We ran WC on Al2ScZn [F-43m] (lattice fixed to that of Mg2ScZn) (remark: doubtful) and found that its DOS within ~0.2 eV of EF is 0.761 states/eV per atom and its ⟨vF⟩ is 5.751 10⁵ m/s.